First-principles data

crystal  case  theory  remark  log10 γ (reaction probability per gas-phase collision with the surface, no blocking by the layer, 300 °C)
the reaction Al(C2H5)3* → Al(C2H5)2* + C2H5* on Al-terminated RuAl(100) precovered with 1.9 PF3 per nm²  1.07 nm² cell  harmonic transition-state theory on optB88-vdW//rev-vdW-DF2  the same calculation in rev-vdW-DF2 missed its lab check on clean surfaces' barriers; no saddle, and the path may rise further; may be too fast, as any rise to the separated fragments isn't counted  0.0
the reaction Ru(CH3)Cp(CO)2* → RuCp(CO)2* + CH3* on Ru(0001) precovered with 10.1 O per nm²  1.59 nm² cell  harmonic transition-state theory on rev-vdW-DF2  this method missed its lab check on clean surfaces' barriers; any barrier to entering the layer is left out; may be too fast, as any rise to the separated fragments isn't counted  -5.6
dissociation of adsorbed TaCl5 into adsorbed TaCl4 and adsorbed Cl on the Al-terminated (110) surface of Al3Ta precovered with 7.2 Cl per nm²  supercell area of 1.4 nm²  harmonic transition-state theory on RPBE//rev-vdW-DF2  the barrier may be far too high, as the path may not begin at the reactant's lowest pose; the surface itself rearranges; counts from the reactant's rearranged layer; may include a further rebuilding of the surface; DFT didn't follow the whole path; may be too fast, as any rise to the separated fragments isn't counted  -27.8
the reaction Ti(CH3CH(CH3)O)4* → Ti(CH3CH(CH3)O)3* + CH3CH(CH3)O* on Si-terminated C54-TiSi2(111) precovered with 7.7 Cl per nm²  1.82 nm² cell  harmonic transition-state theory on r2SCAN+rVV10//rev-vdW-DF2  the same calculation in rev-vdW-DF2 missed its lab check on clean surfaces' barriers; the surface itself rearranges; the layer rearranges into a higher form than its reference, and a lower one may exist; may include a further rebuilding of the surface; any barrier to entering the layer is left out; may be too fast, as any rise to the separated fragments isn't counted  -12.6